Simulation summary

## CdSn$_2$Te (I$\bar{4}$2d, tetragonal)
r2SCAN+rVV10 results
density: 5.51 g cm⁻³
cohesive energy per atom: 2.57 eV/atom
density of states at the Fermi level: 0.014 per eV per atom

## Ni6Al2B (Fm-3m)
r2SCAN+rVV10 results
density: 7.29 g cm⁻³
formation energy with respect to competing phases: 16 meV per atom
cohesive energy per atom: 5.25 eV/atom
density of states at the Fermi level: 0.52 per eV per atom

## MgNi$_5$As$_2$ (Immm, orthorhombic)
DFT-PBEsol results
density: 7.46 g cm⁻³
formation energy with respect to competing phases: 55 meV per atom
density of states at the Fermi level: 0.61 per eV per atom

## Th2CN (R-3m)
DFT-PBEsol results
density: 11.36 g cm⁻³
formation energy with respect to competing phases: 7 meV per atom
density of states at the Fermi level: 0.36 per eV per atom

## tetrarooseveltite (bismuth orthoarsenate), nonmagnetic calculation
DFT (r2SCAN) results
density: 7.60 g cm⁻³
cohesive energy per atom: 4.18 eV/atom
experiment: BiAsO4 (tetrarooseveltite, scheelite type, I41/a): density = 7.64 g/cm³ (from X-ray cell)

## KGaTe$_2$ (I$\bar{4}$2d, tetragonal)
r2SCAN+rVV10 results
density: 4.30 g cm⁻³
formation energy with respect to competing phases: 51 meV per atom
cohesive energy per atom: 3.03 eV/atom

## Dy$_4$Te$_3$S$_4$ (C2/m, monoclinic)
DFT (r2SCAN) results
density: 6.33 g cm⁻³
formation energy with respect to competing phases: -2 meV per atom

## Rh4Si5 (P21/m)
DFT (r2SCAN) results
density: 7.20 g cm⁻³
formation energy with respect to competing phases: -1 meV per atom
cohesive energy per atom: 5.77 eV/atom
density of states at the Fermi level: 0.13 per eV per atom
experiment: density = 7.32 g/cm³ (Rh4Si5 type)

## W$_5$MnB$_{18}$ (P3m1, trigonal)
DFT (r2SCAN) results
density: 8.97 g cm⁻³
formation energy with respect to competing phases: 56 meV per atom
cohesive energy per atom: 6.69 eV/atom
density of states at the Fermi level: 0.15 per eV per atom

## ScHf$_6$N (C2/c, monoclinic)
DFT (r2SCAN) results
density: 11.68 g cm⁻³
formation energy with respect to competing phases: 30 meV per atom
cohesive energy per atom: 6.44 eV/atom
density of states at the Fermi level: 0.69 per eV per atom

## Ni$_4$InSb$_{12}$ (Im$\bar{3}$, cubic)
r2SCAN+rVV10 results
density: 7.68 g cm⁻³
formation energy with respect to competing phases: 54 meV per atom
cohesive energy per atom: 3.37 eV/atom
density of states at the Fermi level: 0.57 per eV per atom

## Bi2FeO6 (P321)
r2SCAN+rVV10 results
density: 8.23 g cm⁻³
cohesive energy per atom: 4.27 eV/atom

## MnNi$_4$ (I4/m, tetragonal)
revTPSS results
density: 8.91 g cm⁻³
density of states at the Fermi level: 0.98 per eV per atom

## InSbSe (Pnma, orthorhombic)
r2SCAN+rVV10 results
density: 5.92 g cm⁻³
formation energy with respect to competing phases: -20 meV per atom
cohesive energy per atom: 3.17 eV/atom

## ordered Sr$_{0.5}$Ca$_{0.5}$Ag (Pmma, orthorhombic)
DFT (r2SCAN) results
density: 4.87 g cm⁻³
formation energy with respect to competing phases: 9 meV per atom
cohesive energy per atom: 2.69 eV/atom
density of states at the Fermi level: 0.62 per eV per atom

## TlScS2 (R-3m)
DFT (r2SCAN) results
density: 5.59 g cm⁻³
formation energy with respect to competing phases: -19 meV per atom
cohesive energy per atom: 4.58 eV/atom